Simulation summary

LAK ΔSCF on r2SCAN geometries run on glassy InGaZnO4, Ga atom (with a share of the trapped electrons; neighbours O at 1.82, 1.95 and 1.95 Å; nearest metal Zn at 2.81 Å; 1.39 Å from the defect) at an O vacancy (charge 0; the missing O was bonded to 2 In, 1 Ga and 1 Zn; nearest metals Ga at 1.4 Å, In at 2.0 Å, Zn at 2.5 Å, In at 2.7 Å and Zn at 3.2 Å) (remark: not checked against measurements; a learned potential made the glass) finished: Ga 2p BE shift vs. mean Ga BE of the defect-free film = -0.65 eV
ωB97M-V/SMD//B3LYP-D4 run on intermediate in the aqueous cleavage of the P-O bond of PO(OH)2-OPO(OH)2 (a cluster model of phosphosilicate glass) by OH⁻, 3 further explicit waters, etchant at 1 mol/L, dissociative path; at this point: with the bond broken and nothing in its place finished: IAO charge on the central P atom = 2.17 e, partial charge on the leaving oxygen from intrinsic atomic orbital analysis = -0.88 e
RPBE//rev-vdW-DF2 run on reaction Ir(CH2CHCH2)* + O* → Ir* + CH2CH(CH2)O* on Ir(111) (remark: the saddle is only one stage's, and another may be higher; DFT didn't follow the whole path) finished: ETS − EIS, with the reactants adsorbed separately as the initial state = 2.16 eV
rev-vdW-DF2 run on BF(ads) on Ru(0001) finished: minimum adsorbate–surface B–Ru distance = 2.15 Å, intra-adsorbate B–F bond length = 1.32 Å
LAK on r2SCAN geometries run on amorphous oxide of Ga and Zn in the atomic ratio 5:1, O atom (bonded to 1 Ga and 2 Zn at 1.83 to 1.92 Å), quenched structure 2, no defects (remark: such values missed their lab check; a learned potential made the glass) finished: ¹⁷O quadrupole coupling constant (C_Q) = 4.03 MHz
r2SCAN on r2SCAN+rVV10 geometries run on a free-standing (111) film of 4 cation layers cut from cubic P-43m HfO2, bare, held to its symmetry (remark: not checked against measurements; keeps its phase only while its symmetry is held) finished: surface energy σ (mean of both faces) = 1.24 J/m2, energy measured from that of the bulk P21/c monoclinic structure = 604.3 meV per cation, absolute vacuum-level difference between the two surfaces = 0.05 eV
DFT-HSE06 run on α-Al2O3 [R-3c], S on O's site, net spin 1 μB at charge +5 and 0 μB at charge +4 (remark: it has rearranged away from the named sites; an unsure charge correction; such values missed their lab check) finished: ΔE_rel at q = +5, initial geometry q = +4 = 1.48 eV, SHR in charge state +5, from the geometry of charge state +4 = 31, effective vibrational energy ħΩ of the charge +5 state along the +5/+4 configuration coordinate = 40 meV, ΔE_rel at q = +4, initial geometry q = +5 = 1.49 eV, SHR in charge state +4, from the geometry of charge state +5 = 24, effective vibrational energy ħΩ of the charge +4 state along the +5/+4 configuration coordinate = 54 meV
LAK on r2SCAN geometries run on amorphous In-Ga-Zn oxide (In:Ga:Zn = 1:3:6), O atom (bonded to 1 Ga and 3 Zn; 3.30 Å from the defect) at interstitial H (charge +1; as a hydroxyl; nearest metals Zn at 2.4 Å, Ga at 2.5 Å, Zn at 2.6 Å, Zn at 2.8 Å and Zn at 2.9 Å) (remark: such values missed their lab check; a learned potential made the glass) finished: ¹⁷O quadrupole coupling constant (C_Q) = 2.43 MHz
r2SCAN+rVV10 run on parallel-plate capacitor of wurtzite-type GaN(0001) with both Al(111) plates grounded, 8 cation planes thick, fcc Al strained to fit the film, single domain, at the interface that the polarization points away from (remark: not checked against measurements; an electrode reconstructed; an interface reacted) finished: interfacial separation (outermost film cations to first electrode plane) = 3.15 Å, vertical buckling in the electrode's terminating layer at the interface = 2.45 Å, Bader charge per unit area of the electrode half nearer the interface = 31.44 e/nm², mean N Bader charge (outermost N sites of the film) = -2.41 e, maximum height of the film's N atoms above its outermost cation plane = 3.89 Å
HSE06 on r2SCAN+rVV10 geometries run on P21/c monoclinic HfO2 with cation-site Sc (6.25%) and anion-site F (3.12%), fully relaxed Hf30Sc2O62F2 supercell, one special quasi-random structure (remark: not checked against measurements) finished: highest occupied level relative to that of the polar Pca2_1 phase, aligned at the anions = 0.02 eV, conduction band edge relative to that of the polar Pca21 phase, with levels aligned at the anions = -0.32 eV
r2SCAN+rVV10 run on clean Si(001)-2×1 with one Sn atom just underneath the site, reaction AsH3(g) → AsH2* + H* (dissociative adsorption) at the two atoms of one dimer (bare Si and bare Si), 2.36 nm² surface cell finished: transition-state interatomic distance of the As–Si bond made in the reaction = 2.40 Å, transition-state interatomic distance of the H–Si bond made in the reaction = 2.14 Å, R(As-H) in the transition-state geometry, bond broken = 1.63 Å, lower limit of the transition-state imaginary frequency = 843 cm^-1
RPBE-D3//r2SCAN+rVV10 run on hexafluoroacetylacetone (enol) adsorbed on bare Si(100), with buckled dimers (p(2×2)), coverage 0.85 per nm², intact (remark: the same calculation in r2SCAN+rVV10 missed its lab check) finished: energy of adsorption, negative when adsorption is favorable = -2.27 eV